Simulation summary

| Crystal | Space group | System | Theory | Remark | Result |
|---|---|---|---|---|---|
| methylated amorphous SiO<sub>2</sub> with 2.8 Si-CH<sub>3</sub>/nm² and 1.4 OH/nm² (model of SiOCH) | - | reaction PH2(tBu) → C4H10P* + H* (by P-H scission, with the H going to the surface's O, opening one of the surface's Si-O bonds; PH2(tBu) = (tert-butyl)phosphine), lateral cell area 1.45 nm², under 10 Pa of gas | transition-state theory on r²SCAN+rVV10 | this method missed its lab check on sticking probabilities; one patch of a glass that a learned potential made; the slab may have a lower form; with estimated vibrations | log10 of the frequency factor for reaction of the adsorbed molecule in s⁻¹ at 250 °C 11.2; common logarithm of the forward reaction rate coefficient (per second, from the adsorbed state) at 250 °C -17.4 |
| hydroxylated m-HfO<sub>2</sub>(-111) with terminal and bridging OH coverages of 2.3 and 2.3 nm⁻² | - | Hf atom (in C9H24HfN3; bonded to 3 N, and to 2 O of the surface) of the adsorbed product of the step O-H* + Hf(NEtMe)4 → O-Hf(NEtMe)3* + HNEtMe, adsorption density 0.76 nm⁻² | PBEsol ΔSCF on r²SCAN+rVV10 geometries | not checked against measurements; the product may have lower forms; less sure for a transition metal in a compound | Hf 4f7/2 core-level shift (CLS) referenced to Hf coordinated by 4 N in the free Hf(NEtMe)4 molecule 0.46 eV |
| CH<sub>3</sub>C(CH)O on Ru(0001) | - | - | rev-vdW-DF2 | - | net adsorbate charge (Bader partitioning of the electron density) -0.59 e; adsorbate-induced work function change, one adsorbate per 1.02 nm² -0.67 eV; highest harmonic vibrational frequency of the adsorbate 3057 cm-1 |
| the reaction Ru(tmm)(CO)3(g) + AlCl3(g) + 1/2 H2(g) → RuAl(s) + 2 C2H2(g) + 3 CO(g) + 3 HCl(g) | - | tmm: trimethylenemethane | RPBE//rev-vdW-DF2 | this method missed its lab check, putting depositions too far uphill | E<sub>elec</sub>(products) − E<sub>elec</sub>(reactants) 8.05 eV; Gibbs free energy of reaction at 200 °C and 1 bar partial pressure of each gas 3.67 eV; Gibbs free energy of reaction at 300 °C and 1 bar partial pressure of each gas 2.86 eV; Gibbs free energy of reaction at 400 °C and 1 bar partial pressure of each gas 2.06 eV |
| amorphous InGaZnO<sub>4</sub> surface with OH at an areal density of 6.9 nm⁻² | - | surface Zn atom (bonded to 3 O, and to O of the adsorbate; 1.0 Å below the adsorbate-free surface's top heavy atom) beside the adsorbed product of the step O-Mg(C5H5)* + H2O → O-Mg(OH)* + CpH (earlier: MgCp2 binds at O-H and loses Cp as CpH), adsorption density 0.86 nm⁻² | HSE06 ΔSCF on r²SCAN+rVV10 geometries | its lab check passed, but had no case like this; one small patch, and a learned potential made the glass; the surface is metastable, as it has a lower form; its calibration, in a metal, may not carry over; the product may have lower forms | Zn 2p3/2 binding energy (referenced to the vacuum level of the adsorbate-free surface, calibrated to one measured line) 1025.88 eV |
| Si at the Σ5 symmetric tilt grain boundary on the (210) plane with [001] tilt axis in fcc Cu | - | Cu-site substitution, d = 1.1 Å from the GB plane, GB area per solute 0.86 nm² | r²SCAN | this method missed its lab check | dopant or impurity segregation energy, bulk Cu substitutional site as zero (negative if trapped) -0.38 eV |
| monoclinic ZrO2 | P21/c | Ti migration by the vacancy mechanism, path: the lowest for long-range travel along one line, on Zr's site, paired with a vacancy of Zr, charge -4 | GGA-PBEsol | a rival form or path lies close; not checked against measurements | minimum eigenvalue of ΔP<sub>ij</sub> = P<sub>ij</sub>(saddle) − ⟨P<sub>ij</sub>(ground state)⟩, averaged over orientations, P being the elastic dipole tensor (positive for expansion) -5.1 eV; middle eigenvalue of ΔP = P<sub>saddle</sub> − ⟨P<sub>ground</sub> state⟩, with ⟨ ⟩ the average over orientations (positive for lattice expansion) 7.0 eV; largest eigenvalue of ΔP<sub>ij</sub> = P<sub>ij</sub>(saddle) − ⟨P<sub>ij</sub>(ground state)⟩ averaged over orientations (positive for lattice expansion) 8.9 eV |
| reaction Ir(C2H4)2Cp(g) + 18 H2O(g) → Ir(s) + 9 CO2(g) + 49/2 H2(g) | - | - | rev-vdW-DF2 | this method missed its lab check, putting depositions too far uphill | E<sub>elec</sub>(products) − E<sub>elec</sub>(reactants) 7.06 eV; Gibbs free energy of reaction at 200 °C and 1 bar partial pressure of each gas -4.49 eV; Gibbs free energy of reaction at 300 °C and 1 bar partial pressure of each gas -6.01 eV; Gibbs free energy of reaction at 400 °C and 1 bar partial pressure of each gas -7.59 eV |